We ran OFR2 on a neutral indium vacancy in nickel indium phosphide Ni5InP (space group P4/mmm) (calculated in a cell of 28 atoms) and found that its N(E) within ~0.4 eV of E_F is 0.950 states/eV per atom. When a neutral Ag vacancy in Mg5AgZn2 (space group Fmmm) (32-atom cell) is calculated with TM, the N(E) within ~0.4 eV of E_F is 0.340 states/eV per atom. When the cesium tin lead bromide Cs4Sn3PbBr12 (space group I4/m) is calculated with HSE06, the calculated density is 4.250 g cm⁻³, the nearest-neighbor distance averaged over all atoms is 3.113 Å, the unit-cell edge length a is 11.62 Å, the lattice parameter c is 11.88 Å, the mean interatomic distance between lead and its 6 nearest neighbouring atoms is 2.996 Å and the mean interatomic distance between tin and its 6 nearest neighbouring atoms is 2.953 Å. We ran LDA on a neutral yttrium vacancy (15-fold site) in yttrium aluminum nitride Y3AlN (space group Cmcm) (calculated in a cell of 30 atoms) and found that its N(E) within ~0.4 eV of E_F is 0.742 states/eV per atom.